Calculations on monoclinic Mg₂In₆Sn [#12] with r2SCAN+rVV10 yield a volumetric mass density of 6.49 g cm⁻³, an E_coh per atom of 2.59 eV/atom and an electronic DOS g(E_F) of 0.40 per eV per atom.
Calculations on Sc2BC2 [I4/mmm] with r2SCAN+rVV10 yield a volumetric mass density of 3.52 g cm⁻³, an energy above the convex hull of competing phases of -21 meV per atom, an E_coh per atom of 6.75 eV/atom and an electronic DOS g(E_F) of 0.34 per eV per atom.
With RPA on RPBE's orbitals, for r2SCAN's lowest face, we obtain for rhombohedral Mo₃N₂ [#166] a surface energy γ (RPA) of 2.92 J/m^2.
With a hydrogen-like model (on r2SCAN's band mass), we obtain for Nᵢ in orthorhombic Ag₃AsS₄ [#31] (remark: a hydrogen-like estimate) an E_A − E_VBM of the defect (DD-RSH-CAM) of 0.12 eV.
With r²SCAN, we obtain for triclinic Li₇TaO₆ [#1] a volumetric mass density of 4.33 g cm⁻³, an energy above the convex hull of competing phases of 15 meV per atom and an E_coh per atom of 4.96 eV/atom.
Calculations on VSe [P63/mmc] with r²SCAN yield a B_0 of 84 GPa.
With r2SCAN+rVV10, we obtain for orthorhombic AgCd₂GaTe₂S₂ [#42] an atomic volume of 27.4 Å³ per atom.
Calculations on CaV3O8 [C2/m] (element: O, face: (1 1 -2)) with r2SCAN+U yield an O vacancy formation energy E_vac at the surface of 2.66 eV.
With r2SCAN+U, we obtain for MgAl₂O₄ spinel a computed smallest direct gap of 6.21 eV.
With r2SCAN+rVV10, we obtain for hexagonal CaGa₅ [#191] a volumetric mass density of 5.45 g cm⁻³, an energy above the convex hull of competing phases of 182 meV per atom, an E_coh per atom of 3.07 eV/atom and an electronic DOS g(E_F) of 0.36 per eV per atom.
Calculations on SrCdGa3 [I-4m2] with r²SCAN yield a shear modulus of 35 GPa and a Young's modulus of elasticity of 87 GPa.
Calculations on triclinic ScIn₂₄Al₇N₃₂ [#1] with r2SCANh yield an atomic volume of 14.2 Å³ per atom.
Calculations on orthorhombic CdSeO₃ [#62] with r2SCAN+rVV10 yield a B_0 of 90 GPa.
With r2SCAN+rVV10, against HSE06's band edges, we obtain for Coᵢ in trigonal Bi₄As₂S₃ [#164] an ionization energy of the deepest defect level, measured from the nearer band edge of 0.40 eV.
With r²SCAN, we obtain for hexagonal BaMg₂Au₃ [#191] a ΔH_f of -0.59 eV/atom.
Calculations on rhombohedral Ag₂Zn(CO₃)₂ [#148] with HSE06 yield a computed smallest direct gap of 3.58 eV.
With r²SCAN, we obtain for Fe14AlSi [P4/mmm] a volumetric mass density of 7.27 g cm⁻³, an energy above the convex hull of competing phases of 71 meV per atom, an E_coh per atom of 4.64 eV/atom and an electronic DOS g(E_F) of 0.48 per eV per atom.
With HSE06, we obtain for monoclinic BaMg₇Zn₅₆O₆₄ [#8] a computed band gap of 2.81 eV.
With r²SCAN, we obtain for the (03-1) facet of triclinic In₅SnSb₃Te [#1] (remark: on the second side of (03−1), C next to In, H to Sb) a CH₄ dissociated-state energy with the fragments next to each other (r2SCAN meta-GGA) of 1.05 eV.
With r2SCAN+rVV10, we obtain for monoclinic Sc₅Se₂ [#15] a shear modulus of 21 GPa and a Young's modulus of elasticity of 57 GPa.
With r²SCAN, we obtain for tetragonal Nd₅Ir₂Bi [#140] (remark: 4f moments left out) a magnetic moment per atom of 0.05 μ_B/atom.
With r²SCAN, we obtain for the (013) surface of Ca2Zn5Si [Amm2] a surface energy per unit area of 0.96 J/m^2.
Calculations on tetragonal CoGa₃ [#136] with r²SCAN yield a magnetic moment per atom of 0.00 μ_B/atom.
With r²SCAN, we obtain for Sc2RhGa [Fm-3m] a magnetic moment per atom of 0.00 μ_B/atom.
Calculations on rhombohedral Li₂Pt₃Si [#166] with r²SCAN yield an atomic volume of 15.5 Å³ per atom.
Calculations on orthorhombic YTiO₃ with r²SCAN yield a ΔH_f of -3.53 eV/atom.
With evGW0, we obtain for PtSiSb [Pbca] a computed band gap of 0.38 eV.
Calculations on tetragonal AgGa₅Se₄S₄ [#111] with r²SCAN yield a shear modulus of 20 GPa and a Young's modulus of elasticity of 53 GPa.
Calculations on orthorhombic PtAsS [#60] with HSE06+D3 yield a ΔH_f of -0.46 eV/atom.
With r²SCAN, we obtain for the (30-31) surface of ScPd5 [P6/mmm] (remark: perhaps lowered by a distortion) a surface energy per unit area of 1.00 J/m^2.
Calculations on Bi_Ge in orthorhombic Sr₂GeO₄ [#33] with the study of a defect in HSE06 (with r2SCAN's lattice and size correction) yield a donor level below the CBM (HSE06) of 2.98 eV, an acceptor transition level of the defect above the valence band maximum (HSE06) of 2.81 eV and a distance of the deepest charge transition level from the closer band edge, calculated with HSE06 of 2.68 eV.
With r2SCAN+rVV10, we obtain for BiSnO2Cl [I4mm] an atomic volume of 18.6 Å³ per atom.